Simulation summary

| Formula | Symmetry | Theory | Cell volume per atom [Å^3/atom] |
|---|---|---|---|
| Ti2ZnN2 | P4mm | PET-OMAD-S (machine-learned potential) | 14.5 |